Mo<sub>3</sub>WS<sub>4</sub>Se<sub>4</sub> (Pm, No. 6) was studied in GFN1-xTB (tight binding) (remark: doubtful: it includes the strain energy of another functional's geometry), where its ΔH<sub>mix</sub> relative to WSSe (Pnnm) and MoSSe (Pnnm) equals -25.63 meV atom⁻¹.